DFT results

Task: estimate the r²SCAN result for interstitial K in amorphous TeO2 (net charge 0, mean of the cells) (remark: a learned potential made the glass; charge or spin leaves the guest in some cells).
Answer: Bader charge of K (at the start of migration) 0.85 e, net spin moment (at the start of migration) 1 μB, distance from K to its nearest atom (at the start of migration) 2.51 Å and strain energy of the glass (at the start of migration) 2.10 eV

Task: estimate the r²SCAN result for potassium diffusion by exchange with a vacancy in cubic silver (Fm-3m) (substitutional on the Ag site, paired with V_Ag).
Answer: Bader charge of K (in the lowest state) 0.69 e, magnetic moment of K (in the lowest state) 0 μB, relaxation volume (in the lowest state) 10.2 Å³ and shortest K-Ag distance (in the lowest state) 2.90 Å

Task: estimate the r²SCAN result for K on Mo's site in Mo2N (I41/amd).
Answer: Bader charge of K 0.57 e, magnetic moment of K 0 μB, relaxation volume 10.1 Å³, shortest K-N distance 2.33 Å and shortest K-Mo distance 2.87 Å

Q: What does r²SCAN give for K migration by the vacancy mechanism in ZrC (Fm-3m) (on Zr's site, paired with a vacancy of Zr)?
A: The Bader charge of K (at the transition state) is 0.62 e, the magnetic moment of K (at the transition state) is 0 μB, the relaxation volume (at the transition state) is 13.8 Å³, the shortest K-C distance (at the transition state) is 2.32 Å and the shortest K-Zr distance (at the transition state) is 2.81 Å.